crystal & space group & theory & result \\
\hline
PbLi$_2$SiSe$_3$S & Cm, #8 & r2SCAN + SOC & SOC-induced valence-band spin splitting 11 meV; linear-in-k valence-band spin-splitting parameter 0.20 eV Å; conduction band spin-splitting energy 750 meV \\
AcCN$_2$Br & P2$_1$/m, #11 & r2SCAN + SOC & SOC-induced valence-band spin splitting 0.00 meV; linear-in-k valence-band spin-splitting parameter 0.00 eV Å; conduction band spin-splitting energy 0.00 meV; spin-splitting parameter α of the conduction band 0.00 eV Å \\